DFT results

Task: estimate the DFT (r2SCAN) result for Ir5Cu2Ni in R-3m.
Answer: D(E) averaged from about 0.2 eV below to about 0.2 eV above EF 1.254 states/eV per atom

Task: estimate the hybrid DFT (HSE06) result for Ru4NiAl5 in C2/m (+3% uniaxial strain along [010], other dimensions held).
Answer: D(E) averaged from about 0.2 eV below to about 0.2 eV above EF 0.243 states/eV per atom, energy relative to the unstrained structure 13.10 meV/atom and uniaxial stress σ (positive in tension) 10.59 GPa

Task: estimate the rSCAN result for PtCoO2 in R-3m (+3% uniaxial strain along [0001]).
Answer: D(E) averaged from about 0.2 eV below to about 0.2 eV above EF 0.231 states/eV per atom and mean Fermi velocity ⟨vF⟩ 4.828 10⁵ m/s

Task: estimate the DFT (LDA) result for TiTaRe2Mo2 in Imm2 (at 5 GPa).
Answer: D(E) averaged from about 0.2 eV below to about 0.2 eV above EF 1.121 states/eV per atom